Simulation summary

1. 4H-SiC [P63mc], Mo on C's site, 4H polytype, hexagonal (h) C site, neutral, Mo relaxed off the site, like an interstitial beside a vacancy, averaged over directions: r2SCAN + T-matrix and Boltzmann transport (remark: this method missed its lab check; rough, as it's largely extrapolated to long waves) lattice thermal conductivity at 300 K (1e21 defects/cm³) 50.2 W/(m K)
2. wurtzite aluminum nitride [P6₃mc], C substitutional on Al, defect charge +1, conc. 1E20 cm-3, w/o free-carrier scattering, directional avg.: HSE06 (partly with r2SCAN force constants) + T-matrix and Boltzmann transport (remark: the same calculation in r2SCAN missed its lab check on dopants that give free carriers; the defect's scattering is probably a little low) lattice thermal conductivity at 300 K (with only the defect's force-constant change) 246 W/(m K)
3. ZnInGaO₄ (indium gallium zinc oxide) [R3m], N substitutional on O, ordered model, O site with 3 Ga and 1 Zn neighbors, q = -1, defect density 1e20 cm⁻³, without phonon-carrier scattering: PBEsol (partly with r2SCAN force constants) + T-matrix and Boltzmann transport (remark: the same calculation in r2SCAN missed its lab check on dopants that give free carriers; the defect's scattering is probably a little low; the real, disordered material conducts heat much less well) lattice thermal conductivity at 300 K (perpendicular to c) 24.6 W/(m K), lattice thermal conductivity at 300 K (along c) 17.9 W/(m K)
4. periclase (magnesium oxide), Ti substitutional on Mg, defects of charge +2 at 1 × 10²⁰ cm⁻³, no scattering by free electrons or holes: HSE06 (partly with r2SCAN force constants) + T-matrix and Boltzmann transport (remark: the same calculation in r2SCAN missed its lab check on dopants that give free carriers; the defect's scattering is probably a little low) lattice thermal conductivity at 300 K (free paths limited by boundaries to 20 nm) 16.6 W/(m K), lattice thermal conductivity at 300 K (free paths limited by boundaries to 100 nm) 26.2 W/(m K), lattice thermal conductivity at 300 K (free paths limited by boundaries to 1000 nm) 35.9 W/(m K)